compound, case, method, remark, mean bond length from W to Cl [Å], mean bond length from W to water [Å], number of hydrogen bonds donated to the outer waters, number of hydrogen bonds accepted from the outer waters
aqueous [WCl5(H2O)]⁻, "octahedral, triplet", B3LYP-D4/C-PCM with 12 explicit outer waters, a species may have a lower form, 2.420, 2.040, 2, 5